compound & system & functional & remark & E$_{des}$ [eV] \\
\hline
H-passivated InP(001) with a 2×2 reconstruction & reaction H* → H(g) (desorption of a radical) at a surface P atom, one H atom per surface dimer, 1.39 nm² supercell & r2SCAN+rVV10 & not checked against measurements & 3.32 \\